r²SCAN gives HgZn3Te4 (P3m1) a bulk modulus of 46 GPa.

GFN1-xTB (tight binding) gives monoclinic Al4P3As (Cm) a bulk modulus of 69 GPa.

PET-OMat-S (machine-learned potential) gives cubic potassium silver cobalt fluoride (K2AgCoF6) (Fm-3m) a bulk modulus of 50 GPa.

LDA gives rock-salt CsF (Fm-3m) a bulk modulus of 34 GPa. Experimentally, CsF (Fm-3m) has a bulk modulus of 23.5 GPa (NaCl structure, 298 K, adiabatic).

PET-OMAD-S (machine-learned potential) predicts that SrHCl (P63/mmc) has a bulk modulus of 41 GPa.

SevenNet-0 (machine-learned potential) predicts that Li2InFeO4 (I-4m2) has a bulk modulus of 101 GPa.

GGA-PBEsol predicts that CdBe4SSe4 (Imm2) has a bulk modulus of 75 GPa.

MACE-MPA-0 (machine-learned potential) predicts that monoclinic NbMo3 intermetallic (P2/m) has a bulk modulus of 294 GPa.

SevenNet-0 (machine-learned potential) gives monoclinic Co4Cu intermetallic (Cm) a bulk modulus of 156 GPa.

LDA predicts that cubic Li2Y intermetallic (Fd-3m) has a bulk modulus of 28 GPa.

PET-OMAD-S (machine-learned potential) predicts that monoclinic RhAg3Sn4 intermetallic (P2/m) has a bulk modulus of 79 GPa.

PET-OMAD-S (machine-learned potential) gives monoclinic hafnium zirconium tungsten sulfide (HfZrW2S8) (C2/m) a bulk modulus of 59 GPa.

Stillinger-Weber (force field) predicts that HgZnSe2 (P63mc) (on the lattice of HgZnS2) has a bulk modulus of 91 GPa.

Stillinger-Weber (force field) predicts that tetragonal cadmium zinc sulfide (CdZn4S5) (I-4m2) has a bulk modulus of 75 GPa.

GGA-PBE predicts that ZnAl2Se4 (Fd-3m) has a bulk modulus of 67 GPa. As measured, ZnAl2Se4 (defect chalcopyrite, I-4) has a bulk modulus of 43.7 GPa (second-order Birch-Murnaghan fit, high-pressure X-ray diffraction).

GGA-PBE predicts that tetragonal Ga2AlP2As (I-4m2) has a bulk modulus of 72 GPa.

GFN1-xTB (tight binding) predicts that monoclinic palladium nickel silicide (PdNi3Si4) (Pm) (remark: doubtful: it relaxed to a cell whose proportions differ from the given one's by over 8%) has a bulk modulus of 101 GPa.

PET-MAD-S 1.6 (machine-learned potential) predicts that ScYAlN3 (P3m1) has a bulk modulus of 189 GPa.

MACE-MPA-0 (machine-learned potential) gives monoclinic Au2Cu3NiSn2 intermetallic (Pm) a bulk modulus of 108 GPa.

SevenNet-l3i5 (machine-learned potential) predicts that monoclinic yttrium lutetium tantalum oxide (YLuTa2O8) (P2) has a bulk modulus of 79 GPa.

r2SCAN+rVV10 predicts that 2H-WSe2 has a bulk modulus of 52 GPa. As measured, it has a bulk modulus of 72 GPa.

MACE-MPA-0 (machine-learned potential) predicts that cubic LiPbBi intermetallic (F-43m) has a bulk modulus of 28 GPa.

PET-OMat-S (machine-learned potential) predicts that trigonal SiNb2N3 (P-3m1) has a bulk modulus of 280 GPa.

EAM (force field) gives cubic Mg7Zr intermetallic (Fm-3m) a bulk modulus of 52 GPa.